Calculated properties

Within r²SCAN ΔSCF on r²SCAN+rVV10 geometries, a surface Ru atom (bonded to 9 Ru, and to O of the adsorbate; 1.2 Å below the adsorbate-free surface's top heavy atom) beside intact adsorbed tBuCOOH on (0001) face of ruthenium with 25% of its hcp hollows filled by oxygen in a 2×2 superstructure (surface coverage 0.99 nm⁻²) (remark: its lab check passed, but had no case like this) is found to have a Ru 3d5/2 core-level binding energy relative to E_F (calibrated against one experimental peak) of 279.76 eV, a binding energy offset of the ruthenium 3d5/2 photoemission peak from the substrate's own peak of -0.24 eV, an initial-state contribution to the Ru 3d5/2 core-level shift relative to the substrate peak of -0.19 eV and a final-state relaxation term in BE(Ru 3d5/2) − BE(substrate Ru 3d5/2) of -0.05 eV.